Simulation summary

DFT (r2SCAN) predicts that InGa2 [#65] has an interband ε2 (3 eV) of 5.1 and an interband ε2 (5 eV) of 1.1.
DFT (r2SCAN) predicts that SrMgRu2Ge2 [#99] has an interband ε2 (3 eV) of 8.8 and an interband ε2 (5 eV) of 9.3.
r²SCAN+rVV10 gives PdNF [#2] an interband ε2 (0.5 eV) of 6.1, an interband ε2 (0.75 eV) of 4.8, an interband ε2 (1 eV) of 4.9, an interband ε2 (1.25 eV) of 2.5, an interband ε2 (1.5 eV) of 1.9 and an interband ε2 (2 eV) of 1.8.
r²SCAN+rVV10 predicts that CaF [P4/nmm] has an interband ε2 (0.5 eV) of 0.11, an interband ε2 (0.75 eV) of 0.18, an interband ε2 (1 eV) of 0.24, an interband ε2 (1.25 eV) of 0.27, an interband ε2 (1.5 eV) of 0.30 and an interband ε2 (2 eV) of 0.47.
DFT (r2SCAN) gives V2FeB2 [#127] an interband ε2 (3 eV) of 18 and an interband ε2 (5 eV) of 11.
DFT (r2SCAN) gives YRuGe [#139] an interband ε2 (0.5 eV) of 15, an interband ε2 (0.75 eV) of 21, an interband ε2 (1 eV) of 18, an interband ε2 (1.25 eV) of 24, an interband ε2 (1.5 eV) of 25 and an interband ε2 (2 eV) of 20.
DFT (r2SCAN) predicts that Zr2AgAl3 [#166] has an interband ε2 (0.5 eV) of 52, an interband ε2 (0.75 eV) of 39, an interband ε2 (1 eV) of 30, an interband ε2 (1.25 eV) of 27, an interband ε2 (1.5 eV) of 22 and an interband ε2 (2 eV) of 18.
DFT (r2SCAN) gives CaLaMg2Au4 [#123] an interband ε2 (3 eV) of 5.2 and an interband ε2 (5 eV) of 5.9.
DFT (r2SCAN) predicts that Ca8Mg2Cu [#12] has an interband ε2 (0.5 eV) of 79, an interband ε2 (0.75 eV) of 34, an interband ε2 (1 eV) of 20, an interband ε2 (1.25 eV) of 13, an interband ε2 (1.5 eV) of 7.5 and an interband ε2 (2 eV) of 4.9.
DFT (r2SCAN) gives CaMn2Si2C [#123] an interband ε2 (3 eV) of 13 and an interband ε2 (5 eV) of 7.7.
DFT (r2SCAN) predicts that Ta5Cu [#12] has an interband ε2 (3 eV) of 16 and an interband ε2 (5 eV) of 14.
DFT (r2SCAN) gives MgZrNiPt [#216] an interband ε2 (0.5 eV) of 175, an interband ε2 (0.75 eV) of 80, an interband ε2 (1 eV) of 28, an interband ε2 (1.25 eV) of 14, an interband ε2 (1.5 eV) of 11 and an interband ε2 (2 eV) of 10.
r²SCAN+rVV10 predicts that AuGaTe2 [#72] has an interband ε2 (3 eV) of 12 and an interband ε2 (5 eV) of 10.
DFT (r2SCAN) predicts that Ti3C2N [#71] has an interband ε2 (0.5 eV) of 18, an interband ε2 (0.75 eV) of 10, an interband ε2 (1 eV) of 7.8, an interband ε2 (1.25 eV) of 7.0, an interband ε2 (1.5 eV) of 7.2 and an interband ε2 (2 eV) of 8.8.
DFT (r2SCAN) gives A15 Nb3Bi an interband ε2 (0.5 eV) of 95, an interband ε2 (0.75 eV) of 56, an interband ε2 (1 eV) of 41, an interband ε2 (1.25 eV) of 35, an interband ε2 (1.5 eV) of 38 and an interband ε2 (2 eV) of 30.
DFT (r2SCAN) gives Sc2BiN [#129] an interband ε2 (3 eV) of 14 and an interband ε2 (5 eV) of 8.6.
DFT (r2SCAN) predicts that Y2Cu3In [Fmmm] has an interband ε2 (0.5 eV) of 82, an interband ε2 (0.75 eV) of 54, an interband ε2 (1 eV) of 30, an interband ε2 (1.25 eV) of 18, an interband ε2 (1.5 eV) of 15 and an interband ε2 (2 eV) of 8.3.
DFT (r2SCAN) gives LaPd6Si4 [P-6m2] an interband ε2 (3 eV) of 12 and an interband ε2 (5 eV) of 8.0.
DFT (r2SCAN) gives V12GaAs3 [Pmmm] an interband ε2 (0.5 eV) of 71, an interband ε2 (0.75 eV) of 50, an interband ε2 (1 eV) of 41, an interband ε2 (1.25 eV) of 45, an interband ε2 (1.5 eV) of 40 and an interband ε2 (2 eV) of 36.
DFT (r2SCAN) gives Nb2Au [#69] an interband ε2 (3 eV) of 16 and an interband ε2 (5 eV) of 12.
DFT (r2SCAN) predicts that Tl8Pb [#139] has an interband ε2 (3 eV) of 6.7 and an interband ε2 (5 eV) of 3.0.
DFT (r2SCAN) predicts that ScPd3Ga3 [#148] has an interband ε2 (3 eV) of 15 and an interband ε2 (5 eV) of 7.2.
DFT (r2SCAN) gives Ca2Pt4Ga3Si [P-4m2] an interband ε2 (0.5 eV) of 85, an interband ε2 (0.75 eV) of 53, an interband ε2 (1 eV) of 50, an interband ε2 (1.25 eV) of 43, an interband ε2 (1.5 eV) of 31 and an interband ε2 (2 eV) of 16.
DFT (r2SCAN) predicts that Ba2Pd3P3 [#71] has an interband ε2 (0.5 eV) of 33, an interband ε2 (0.75 eV) of 21, an interband ε2 (1 eV) of 12, an interband ε2 (1.25 eV) of 12, an interband ε2 (1.5 eV) of 12 and an interband ε2 (2 eV) of 9.1.
DFT (r2SCAN) predicts that Ca4IrGa12 [#229] has an interband ε2 (3 eV) of 13 and an interband ε2 (5 eV) of 6.6.
DFT (r2SCAN) predicts that Ag6AuIn2 [#12] has an interband ε2 (3 eV) of 5.5 and an interband ε2 (5 eV) of 3.4.
DFT (r2SCAN) gives Pd8Cu [#139] an interband ε2 (3 eV) of 9.2 and an interband ε2 (5 eV) of 5.3.
r²SCAN+U predicts that Sr3Mn2ScO9 [#164] has an interband ε2 (0.5 eV) of 6.0, an interband ε2 (0.75 eV) of 2.0, an interband ε2 (1 eV) of 0.86, an interband ε2 (1.25 eV) of 0.29, an interband ε2 (1.5 eV) of 0.07 and an interband ε2 (2 eV) of 0.01.
DFT (r2SCAN) predicts that Ti2V2Mo3 [#166] has an interband ε2 (0.5 eV) of 100, an interband ε2 (0.75 eV) of 63, an interband ε2 (1 eV) of 51, an interband ε2 (1.25 eV) of 36, an interband ε2 (1.5 eV) of 29 and an interband ε2 (2 eV) of 25.
DFT (r2SCAN) gives Y2Ru12Si7 [#174] an interband ε2 (0.5 eV) of 104, an interband ε2 (0.75 eV) of 59, an interband ε2 (1 eV) of 45, an interband ε2 (1.25 eV) of 33, an interband ε2 (1.5 eV) of 25 and an interband ε2 (2 eV) of 25.
DFT (r2SCAN) gives SrNiCu3 [#63] an interband ε2 (3 eV) of 9.4 and an interband ε2 (5 eV) of 4.7.
DFT (r2SCAN) gives La2Rh5Ga2Sn [#127] an interband ε2 (0.5 eV) of 52, an interband ε2 (0.75 eV) of 38, an interband ε2 (1 eV) of 33, an interband ε2 (1.25 eV) of 20, an interband ε2 (1.5 eV) of 19 and an interband ε2 (2 eV) of 21.